First-principles data

r²SCAN gives Sr2ZnSn2 in C2/m, #12 a mean Bader basin volume (Sr) of 21.7 Å³, a mean Bader basin volume (Zn) of 23.0 Å³ and a mean Bader basin volume (Sn) of 41.1 Å³.
r²SCAN gives BaY4In5 in P4/mmm, #123 a mean Bader basin volume (Ba) of 29.7 Å³, a mean Bader basin volume (Y) of 18.8 Å³ and a mean Bader basin volume (In) of 36.2 Å³.
r2SCAN+U gives Ca3Fe2Mo2O12 in P1, #1 a mean Bader basin volume (Ca) of 11.2 Å³, a mean Bader basin volume (Fe) of 7.5 Å³, a mean Bader basin volume (Mo) of 8.4 Å³ and a mean Bader basin volume (O) of 13.2 Å³.
r²SCAN predicts that La2YGa2 in P4/mbm has a mean Bader basin volume (La) of 27.1 Å³, a mean Bader basin volume (Y) of 25.8 Å³ and a mean Bader basin volume (Ga) of 31.8 Å³.
r²SCAN gives BaNiGa3 in I4mm, #107 a mean Bader basin volume (Ba) of 24.7 Å³, a mean Bader basin volume (Ni) of 17.9 Å³ and a mean Bader basin volume (Ga) of 20.3 Å³.
r²SCAN predicts that Pr3Sb5O12 in I-43m, #217 has a mean Bader basin volume (Pr) of 17.1 Å³, a mean Bader basin volume (Sb) of 22.9 Å³ and a mean Bader basin volume (O) of 14.7 Å³.
r2SCAN+rVV10 predicts that B2TeO5 in C2/c has a mean Bader basin volume (B) of 1.6 Å³, a mean Bader basin volume (Te) of 18.4 Å³ and a mean Bader basin volume (O) of 16.1 Å³.
r2SCAN+U predicts that 3R-silver nickel oxide in R-3m, #166 has a mean Bader basin volume (Ag) of 17.1 Å³, a mean Bader basin volume (Ni) of 7.7 Å³ and a mean Bader basin volume (O) of 10.6 Å³.
r²SCAN gives Rh6Zn5P in Immm, #71 a mean Bader basin volume (Rh) of 15.5 Å³, a mean Bader basin volume (Zn) of 10.5 Å³ and a mean Bader basin volume (P) of 11.9 Å³.
r2SCAN+rVV10 predicts that C12H10O2PbS2 in P2_1/c, #14 has a mean Bader basin volume (Pb) of 27.4 Å³, a mean Bader basin volume (H) of 5.1 Å³, a mean Bader basin volume (C) of 10.0 Å³, a mean Bader basin volume (O) of 16.2 Å³ and a mean Bader basin volume (S) of 27.5 Å³.
r²SCAN gives SrPd2In4 in Pnma a mean Bader basin volume (Sr) of 18.7 Å³, a mean Bader basin volume (Pd) of 23.4 Å³ and a mean Bader basin volume (In) of 23.0 Å³.
r²SCAN gives Ru2Ir3Zn in P4/mmm, #123 a mean Bader basin volume (Ru) of 12.6 Å³, a mean Bader basin volume (Ir) of 15.8 Å³ and a mean Bader basin volume (Zn) of 10.6 Å³.
r²SCAN gives Zr5Fe2Bi in I4/mcm a mean Bader basin volume (Zr) of 17.9 Å³, a mean Bader basin volume (Fe) of 21.6 Å³ and a mean Bader basin volume (Bi) of 33.8 Å³.
r²SCAN predicts that BaYbZn2Sn2 in P-3m1 has a mean Bader basin volume (Ba) of 30.6 Å³, a mean Bader basin volume (Yb) of 17.1 Å³, a mean Bader basin volume (Zn) of 20.9 Å³ and a mean Bader basin volume (Sn) of 36.2 Å³.
r2SCAN+U+rVV10 predicts that Tl2VBr4Cl2 in C2/m, #12 has a mean Bader basin volume (Tl) of 30.1 Å³, a mean Bader basin volume (V) of 9.0 Å³, a mean Bader basin volume (Br) of 31.5 Å³ and a mean Bader basin volume (Cl) of 26.9 Å³.
r2SCAN+U gives Ba2PbPuO6 in Fm-3m a mean Bader basin volume (Ba) of 24.4 Å³, a mean Bader basin volume (Pb) of 13.1 Å³, a mean Bader basin volume (Pu) of 15.2 Å³ and a mean Bader basin volume (O) of 14.6 Å³.
r2SCAN+rVV10 predicts that CdC10N2H8Br2 in Cmmm has a mean Bader basin volume (N) of 14.0 Å³, a mean Bader basin volume (H) of 5.8 Å³, a mean Bader basin volume (Cd) of 16.0 Å³, a mean Bader basin volume (C) of 11.2 Å³ and a mean Bader basin volume (Br) of 36.7 Å³.
r²SCAN predicts that chalcopyrite silver indium disulfide in I-42d, #122 has a mean Bader basin volume (Ag) of 22.8 Å³, a mean Bader basin volume (In) of 19.1 Å³ and a mean Bader basin volume (S) of 28.3 Å³.
r2SCAN+U predicts that FrNiTiOF5 in Imma, #74 has a mean Bader basin volume (Fr) of 39.6 Å³, a mean Bader basin volume (Ni) of 8.7 Å³, a mean Bader basin volume (Ti) of 6.6 Å³, a mean Bader basin volume (O) of 15.0 Å³ and a mean Bader basin volume (F) of 13.8 Å³.
r²SCAN predicts that Ba2CuAu6Si in R-3m, #166 has a mean Bader basin volume (Ba) of 26.8 Å³, a mean Bader basin volume (Cu) of 13.5 Å³, a mean Bader basin volume (Au) of 26.0 Å³ and a mean Bader basin volume (Si) of 10.7 Å³.
r2SCAN+rVV10 predicts that CdInBr3 in Pnma, #62 has a mean Bader basin volume (Cd) of 17.0 Å³, a mean Bader basin volume (In) of 29.3 Å³ and a mean Bader basin volume (Br) of 33.6 Å³.
r²SCAN gives Nb6Si5 in Ibam, #72 a mean Bader basin volume (Nb) of 14.6 Å³ and a mean Bader basin volume (Si) of 17.1 Å³.
r²SCAN gives InGa4Bi in F-43m, #216 a mean Bader basin volume (In) of 24.5 Å³, a mean Bader basin volume (Ga) of 19.5 Å³ and a mean Bader basin volume (Bi) of 29.0 Å³.
r2SCAN+U predicts that V(CO3)2 (vanadium(IV) carbonate) in I-42d, #122 has a mean Bader basin volume (V) of 6.8 Å³, a mean Bader basin volume (C) of 3.4 Å³ and a mean Bader basin volume (O) of 14.3 Å³.